| Crystal | Symmetry | System | Theory | Distance from the Cu atom to its nearest neighbour, S (charge -1) [Å] | Displacement of the Cu atom from the lattice site (charge -1) [Å] |
|---|---|---|---|---|---|
| galena (PbS) | Fm-3m | lead-site copper | DD-RSH-CAM | 2.35 | 1.18 |